{"formula": "LaAgSeSO8", "sg": "P3m1", "case": "+2.4% biaxial strain in the (0001) plane", "xc": "HSE06", "volume [Å³/atom]": 16.4}
{"formula": "MnNi3Al2", "sg": "P4/mmm, #123", "xc": "PBEsol+SOC", "net moment [μB/atom]": 0.70}
{"formula": "chalcopyrite zinc tin arsenide", "experiment": "band gap 0.73 eV (chalcopyrite, at Γ)", "xc": "HSEsol", "calculated band gap [eV]": 0.59}
{"formula": "Mg3HgTeSe3", "sg": "Ima2", "xc": "PBEsol+D3(BJ)", "remark": "doubtful: it includes the strain energy of another functional's geometry", "energy of formation [eV/atom]": -0.83}
{"formula": "ScSb2", "sg": "P4/nmm, #129", "xc": "r2SCAN", "energy of formation [eV/atom]": -0.59}
{"formula": "Nb2MoO8", "sg": "Cmm2, #35", "case": "biaxially strained by +3% in the (001) plane, cell otherwise fixed", "xc": "SCAN", "calculated smallest direct gap [eV]": 1.960}
{"formula": "MnAl (manganese aluminum)", "sg": "P4/mmm, #123", "experiment": "MnAl (τ, P4/mmm): ordered moment 1.94 μB (for Mn)", "xc": "OFR2", "density of states within about 0.2 eV of the Fermi level [states/eV per atom]": 0.499, "mean Fermi velocity [10⁵ m/s]": 4.943, "spin polarisation near the Fermi level [%]": -36.66, "largest spin moment on one atom [μB]": 2.468}
{"formula": "Ru2CoSn", "sg": "F-43m, #216", "xc": "WC", "net moment [μB/atom]": 0.81}